First-principles data

| formula | method | remark | result |
|---|---|---|---|
| GeSn (Sn fraction 0.125)/GeSn (Sn fraction 0.09375) interface, pseudomorphic on Si$_{0.5}$Ge$_{0.5}$(001) | HSE06 with spin–orbit coupling | - | electron barrier from the first layer into the second 0.0374 eV; hole barrier from the first layer into the second 0.0539 eV; calculated second layer's gap 0.385 eV |
| MgS/Zn$_{0.625}$Cd$_{0.375}$S$_{0.625}$Se$_{0.375}$ interface, pseudomorphic on Zn$_{0.875}$Mg$_{0.125}$Se(110) | HSE06 with spin–orbit coupling | - | electron barrier from the first layer into the second -0.970 eV; hole barrier from the first layer into the second -1.22 eV; calculated first layer's gap 4.47 eV; calculated second layer's gap 2.28 eV |
| KTaO$_3$/PbHf$_{0.5}$Ge$_{0.5}$O$_3$ interface, pseudomorphic on PrScO$_3$(001) | a dielectric-dependent hybrid with spin–orbit coupling | this method failed a lab check: barrier for electrons | electron barrier from the first layer into the second 0.328 eV |
| In$_{0.125}$Ga$_{0.875}$As$_{0.5625}$P$_{0.4375}$/AlGaAs (Al fraction 0.8125) interface, pseudomorphic on AlAs$_{0.9375}$P$_{0.0625}$(001) | HSE06 with spin–orbit coupling | - | electron barrier from the first layer into the second 0.105 eV; hole barrier from the first layer into the second 0.311 eV; calculated first layer's gap 1.56 eV; calculated second layer's gap 1.97 eV |
| GaAs/In$_{0.1875}$Al$_{0.0625}$Ga$_{0.75}$As$_{0.625}$P$_{0.375}$ interface, pseudomorphic on GaAs(001) | HSE06 with spin–orbit coupling | - | electron barrier from the first layer into the second 0.0763 eV; hole barrier from the first layer into the second 0.179 eV; calculated first layer's gap 1.30 eV; calculated second layer's gap 1.56 eV |
| AlAsSb (Sb fraction 0.3125)/AlAs interface, pseudomorphic on AlAs$_{0.6875}$Sb$_{0.3125}$(001) | HSE06 with spin–orbit coupling | - | electron barrier from the first layer into the second -0.192 eV; hole barrier from the first layer into the second 0.334 eV; calculated first layer's gap 1.60 eV; calculated second layer's gap 1.74 eV |
| KTaO3/AgTaO3 on SrTi0.75Ge0.25O3(001) | a dielectric-dependent hybrid with spin–orbit coupling | this method failed a lab check: barrier for electrons | electron barrier from the first layer into the second 0.219 eV |
| LaAl0.25Sc0.75O3/SrHf0.5Ge0.5O3 on KTaO3(001) | a dielectric-dependent hybrid with spin–orbit coupling | this method failed a lab check: barrier for electrons | electron barrier from the first layer into the second 0.252 eV |
| In$_{0.375}$Al$_{0.625}$As$_{0.9375}$P$_{0.0625}$/In$_{0.6875}$Al$_{0.3125}$As$_{0.3125}$P$_{0.6875}$ interface, pseudomorphic on InP(110) | HSE06 with spin–orbit coupling | - | electron barrier from the first layer into the second -0.158 eV; hole barrier from the first layer into the second 0.111 eV; calculated first layer's gap 1.58 eV; calculated second layer's gap 1.53 eV |
| In0.6875Ga0.3125As0.5625Sb0.4375/Al0.1875Ga0.8125Sb on InP0.5Sb0.5(001) | HSE06 with spin–orbit coupling | - | electron barrier from the first layer into the second 0.690 eV; hole barrier from the first layer into the second -0.159 eV; calculated first layer's gap 0.0742 eV; calculated second layer's gap 0.606 eV |
| Ge/In0.0625Al0.8125Ga0.125As0.1875P0.8125 on Ge(110) | HSE06 with spin–orbit coupling | this method failed a lab check: barrier for electrons | electron barrier from the first layer into the second -0.0428 eV |
| MgS/ZnS on Zn0.4375Mg0.5625S(110) | HSE06 with spin–orbit coupling | - | electron barrier from the first layer into the second -0.589 eV; hole barrier from the first layer into the second -0.904 eV; calculated first layer's gap 4.51 eV; calculated second layer's gap 3.01 eV |